Calculations on the aqueous cleavage of the Si-N bond of SiF3-NH2 (a cluster model of silicon nitride) by water (helped by H3PO4) (3 further explicit waters, etchant at 1 mol/L, associative path) with LC-ωPBE-D3(BJ)/SMD//B3LYP-D4 (remark: this method missed its lab check) yield a ΔG of the reactant complex vs. separated reactants (25 °C) of 35.3 kJ/mol, a free energy of intermediate 1 (adduct) at 25 °C with respect to the separated reactants of 24.8 kJ/mol, a Gibbs free energy of the second intermediate (adduct) relative to the separated reactants at 25 °C of -40.4 kJ/mol, a Gibbs free energy of TS3 (Si-N bond cleavage) relative to the separated reactants at 25 °C of 13.3 kJ/mol and a Gibbs energy ΔG of the post-reactive complex relative to the reactants at infinite separation (25 °C) of -65.4 kJ/mol.
Calculations on the aqueous cleavage of the Si-C bond of Si(OH)3-CH2Cl (a cluster model of a low-k film, as made or after a plasma) by water (3 further explicit waters, in pure water, associative path) with ωB97M-V/SMD//B3LYP-D4 (remark: this method missed its lab check) yield a ΔG of the reactant complex vs. separated reactants (25 °C) of 7.5 kJ/mol, a Gibbs free energy change for forming the intermediate adduct from the separated reactants at 25 °C of 54.7 kJ/mol, a Gibbs free energy change from the separate reactants to transition state 2 (Si–C bond rupture with 2 H transfers) at 25 °C of 170.8 kJ/mol and a Gibbs energy ΔG of the post-reactive complex relative to the reactants at infinite separation (25 °C) of -86.4 kJ/mol.
With ωB97M-V/C-PCM//B3LYP-D4, we obtain for the aqueous cleavage of the Si-N bond of Si(NH2)3-NH2 (a cluster model of silicon nitride) by water (3 further explicit waters, in pure water, associative path) (remark: this method missed its lab check) a ΔG of the reactant complex vs. separated reactants (25 °C) of 20.9 kJ/mol, a free energy of the Si–O bond-forming transition state TS1 relative to the isolated reactants at 25 °C of 78.3 kJ/mol, a free energy of intermediate 1 (adduct) at 25 °C with respect to the separated reactants of 10.2 kJ/mol, a Gibbs free energy of the second intermediate (adduct) relative to the separated reactants at 25 °C of 4.6 kJ/mol, a ΔG of TS2 vs. separated reactants (Si–N cleavage, 25 °C) of 5.9 kJ/mol and a Gibbs energy ΔG of the post-reactive complex relative to the reactants at infinite separation (25 °C) of -47.4 kJ/mol.
Calculations on the aqueous cleavage of the Si-O bond of Si(CH3)3-OSi(OH)3 (a cluster model of a silylated oxide or low-k film) by water (helped by HF) (3 additional explicit water molecules, 1 M etchant, direct pathway without adduct formation) with PBE0-D3(BJ)/SMD//B3LYP-D4 (remark: this method missed its lab check) yield a ΔG of the reactant complex vs. separated reactants (25 °C) of 18.7 kJ/mol, a Gibbs energy of the transition state relative to the separated reactants (Si-O forms, Si-O breaks and H transfer, 25 °C) of 109.4 kJ/mol and a Gibbs energy ΔG of the post-reactive complex relative to the reactants at infinite separation (25 °C) of 33.8 kJ/mol.
With ωB97M-V/SMD//B3LYP-D4, we obtain for the aqueous cleavage of the In-O bond of In(OH)2(H2O)-OSn(OH)3 (a cluster model of an oxide of In, Ga, Zn or Sn, such as IGZO or ITO) by HF2⁻ (3 further explicit waters, etchant at 1 mol/L, a path on which the metal first binds the new group) (remark: this method missed its lab check; includes the metal's uptake of water; the metal may hold too few waters; forms with a further bridge, which can be much lower, were left out) a ΔG of the reactant complex vs. separated reactants (25 °C) of -67.5 kJ/mol, a free energy of the In–F bond-forming transition state TS1 relative to the isolated reactants at 25 °C of -44.7 kJ/mol, a free energy of intermediate 1 (bond not yet cleaved, new ligand other than water bound to the metal) at 25 °C with respect to the separated reactants of -107.6 kJ/mol, a ΔG of TS2 vs. separated reactants (In–F formation, 25 °C) of -74.9 kJ/mol, a Gibbs energy of the 2nd intermediate with respect to the infinitely separated reactants at 25 °C (bond retained, new group other than water coordinated to the metal) of -110.5 kJ/mol and a Gibbs energy ΔG of the post-reactive complex relative to the reactants at infinite separation (25 °C) of -77.7 kJ/mol.
Calculations on Si nitride Si-N bond cleavage by OH⁻ (Si(NH₂)₃-N(SiH₃)₂ cluster, aqueous phase) (1 M etchant, 3 more waters treated explicitly, associative channel) with DLPNO-CCSD(T)/CBS//B3LYP-D4 plus ωB97M-V/SMD solvation (remark: this method missed its lab check) yield a ΔG of the reactant complex vs. separated reactants (25 °C) of 36.5 kJ/mol, a free energy of the Si–O bond-forming transition state TS1 relative to the isolated reactants at 25 °C of 66.4 kJ/mol, a Gibbs free energy change for forming the intermediate adduct from the separated reactants at 25 °C of 39.6 kJ/mol, a ΔG of TS2 vs. separated reactants (Si–N cleavage, 25 °C) of 60.4 kJ/mol and a Gibbs energy ΔG of the post-reactive complex relative to the reactants at infinite separation (25 °C) of -19.7 kJ/mol.
Calculations on the aqueous cleavage of the Sn-O bond of Sn(OH)3-OSn(OH)2CH3 (a cluster model of a tin-oxo resist) by water (extra explicit H2O: 3, medium: pure water, reaction: hydrolysis) with LC-ωPBE-D3(BJ)/SMD//B3LYP-D4 (remark: this method missed its lab check; includes the metal's uptake of water; the metal may hold too few waters; forms with a further bridge, which can be much lower, were left out) yield a ΔG of the reactant complex vs. separated reactants (25 °C) of -43.2 kJ/mol, a Gibbs energy of activation Δ‡G from separated reactants (tin–oxygen bond cleavage, T = 25 °C) of -3.5 kJ/mol and a Gibbs energy ΔG of the post-reactive complex relative to the reactants at infinite separation (25 °C) of -10.0 kJ/mol.
Calculations on aqueous Ti–N bond cleavage by H2O in Ti(OH)₃-NHTi(OH)₃ (oxidized Ti nitride surface cluster) (extra explicit H2O: 3, medium: pure water, reaction: hydrolysis) with LC-ωPBE-D3(BJ)/SMD//B3LYP-D4 (remark: this method missed its lab check; includes the metal's uptake of water; the metal may hold too few waters; forms with a further bridge, which can be much lower, were left out) yield a ΔG of the reactant complex vs. separated reactants (25 °C) of -11.8 kJ/mol, a Gibbs energy of activation Δ‡G from separated reactants (titanium–nitrogen bond cleavage, T = 25 °C) of 10.7 kJ/mol and a Gibbs energy ΔG of the post-reactive complex relative to the reactants at infinite separation (25 °C) of -54.0 kJ/mol.